{"compound": "amorphous InGaZnO4", "system": "O atom (neighbours Zn at 1.97 Å (which has 4 O), Zn at 2.05 Å (4 O), Zn at 2.06 Å (5 O), In at 2.09 Å (5 O)), defect-free, quenched sample 1, 1 eV broadening, energy scale calibrated to ZnO's measured peak", "method": "r2SCAN with half a core hole", "remark": "such values missed their lab check; a learned potential made the glass", "rising-edge energy at 0.25 Mb in the O K-edge absorption spectrum [eV]": 531.91, "intensity-weighted mean energy of the O K-edge absorption (528–548 eV) [eV]": 538.66, "location of the 1st of 3 maxima in the O K-edge absorption cross-section [eV]": 534.9, "position of the 2nd of 3 oxygen K-edge absorption peaks [eV]": 537.1, "oxygen K-edge NEXAFS peak position (3rd peak out of 3) [eV]": 543.6}